BaTiMnSb2O [Pmmm] by PBEsol -> polycrystalline longitudinal sound velocity 4.209 km/s, isotropic aggregate VS 2.294 km/s, Debye temperature (elastic) 273.2 K
rhombohedral AlCuGa3InO8 [R3m, rhombohedral] by PBEsol -> polycrystalline longitudinal sound velocity 6.483 km/s, isotropic aggregate VS 3.131 km/s, Debye temperature (elastic) 476.5 K
hexagonal Ag3CuNb2 [P-6m2, hexagonal] by HSE06 -> polycrystalline longitudinal sound velocity 4.881 km/s, isotropic aggregate VS 2.657 km/s, Debye temperature (elastic) 347.7 K
La2RuPtSi6 [Amm2] by r²SCAN -> polycrystalline longitudinal sound velocity 5.596 km/s, isotropic aggregate VS 3.153 km/s, Debye temperature (elastic) 396.8 K
GaAsO4 [F-43m] by PET-OMAD-S (machine-learned potential) -> polycrystalline longitudinal sound velocity 6.875 km/s, isotropic aggregate VS 2.706 km/s, Debye temperature (elastic) 326.5 K
cubic Nb3W5 [Im-3m, cubic] by PET-OMAD-S (machine-learned potential) -> polycrystalline longitudinal sound velocity 4.776 km/s, isotropic aggregate VS 2.323 km/s, Debye temperature (elastic) 306.4 K
orthorhombic AuBr3Cs2Rb2 [Cmmm, orthorhombic] by PBEsol -> polycrystalline longitudinal sound velocity 2.195 km/s, isotropic aggregate VS 1.183 km/s, Debye temperature (elastic) 111.9 K